DFT results

compound & lab value & theory & VBM of Si relative to SiO$_{2}$ [eV] & CBM of Si relative to SiO$_{2}$ [eV] \\
\hline
Fd-3m Si(111) on P41212 SiO2(101) & the interface of SiO2 with Si: valence band offset 4.43 eV (Si's edge is the higher, (100) face, ultrathin oxide, 850 C wet oxidation, XPS), conduction band offset 3.1 eV (SiO2's edge is the higher, amorphous gate oxide on Si) & r²SCAN+rVV10 with HSE06 band edges & 4.17 & -2.27 \\